Simulation summary

Compound, Space group, Method, Calculated minimum vertical gap between the valence and conduction bands [eV], observed
CdLi2S4Sn, I-42m, HSE, 2.99, CdLi2S4Sn (Pmn21): optical gap 3.26 eV (diffuse-reflectance spectroscopy)
CuHgLuSe3, P6_3mc, GGA-PBE, 0.33, -